DFT results

Calculations on Al$_{Si}$–Si$_{C}$ in 4H-SiC in P6$_{3}$mc (4H polytype, charge 0, spin 1/2, on the quasi-cubic site of C and the quasi-cubic site of Si, about C3v symmetry, nucleus: Si with 4 C at 1.90 Å, 3.2 Å from the atom with the most spin) with HSE06 (remark: the isotropic part lacks core polarization) yield a ²⁹Si principal hyperfine coupling constant (smallest in magnitude) of -24.1 MHz, an intermediate-magnitude principal value of the ²⁹Si hyperfine tensor of -24.1 MHz and a ²⁹Si principal hyperfine coupling constant of largest magnitude of -25.0 MHz.